Calculated properties

cubic FeAgAl$_{2}$ [Fm$\bar{3}$m]
functional: r2SCAN meta-GGA
mean atomic volume: 14 A^3/atom

triclinic Cr$_{2}$IrSe$_{5}$ [P$\bar{1}$]
functional: r2SCAN+rVV10
mean atomic volume: 20 A^3/atom

monoclinic Sr$_{6}$Ge [C2/m]
functional: r2SCAN meta-GGA
remark: the magnetic order is undecided
total magnetic moment per atom: 0.0 μB per atom

ReFeNi2 [P4/mmm]
functional: r2SCAN meta-GGA
formation energy per atom: 0.2 eV per atom

CrN [P-6m2], (10-10) surface
functional: r2SCAN meta-GGA
surface formation energy: 1.9 J m-2

monoclinic Ga$_{3}$CrTe$_{6}$ [Cm]
functional: r2SCAN+rVV10
mean atomic volume: 31 A^3/atom

orthorhombic LiCdBi [Pnma]
functional: r2SCAN+D4
B$_{0}$: 32 GPa

tetragonal VWO$_{5}$ [P4/n]
functional: r2SCAN+U+rVV10
crystallographic density D$_{x}$: 5.80 g/cm³

cubic MgFeAg$_{2}$ [Fm$\bar{3}$m]
functional: r2SCAN meta-GGA
crystallographic density D$_{x}$: 7.46 g/cm³
energy above the convex hull of competing phases: 288 meV per atom
E$_{coh}$: 2.86 eV per atom
D(E$_{F}$): 0.63 per eV per atom

orthorhombic Li$_{2}$CoP$_{4}$O$_{12}$ [Pnma]
functional: HSE06 hybrid DFT
remark: the magnetic order is undecided
largest atom-resolved magnetic moment: 2.64 μB
volume magnetization μ$_{0M}$: 0.00 T
energy of the lowest non-ferromagnetic order relative to the ferromagnetic state: -1 meV per magnetic atom

rhombohedral Mg$_{2}$Be$_{2}$ON$_{2}$ [R$\bar{3}$m]
functional: r2SCAN meta-GGA
total magnetic moment per atom: 0.0 μB per atom

monoclinic TmWO$_{3}$(PO$_{4}$) [P2$_{1}$]
functional: r2SCAN+rVV10
crystallographic density D$_{x}$: 6.68 g/cm³
energy above the convex hull of competing phases: 54 meV per atom

LaCu2Au4 [Cmcm]
functional: r2SCAN meta-GGA
total magnetic moment per atom: 0.0 μB per atom

xenotime-type ScAsO$_{4}$
functional: r2SCAN meta-GGA
shear modulus: 77 GPa
Young modulus: 199 GPa

tetragonal Cs$_{2}$CI [I$\bar{4}$2d]
functional: r2SCAN meta-GGA
mean atomic volume: 43 A^3/atom

tetragonal FeO [I$\bar{4}$m2]
functional: r2SCAN+U
total magnetic moment per atom: 0.0 μB per atom